Calculated properties

| Formula | Symmetry | Theory | Calculated energy band gap [eV] |
|---|---|---|---|
| Cr17FeSi36 | P4/mmm, #123 | DFT-HSE06 | 0.00 |
| Rh2InAs | P21/c | DFT-HSE06 | 0.00 |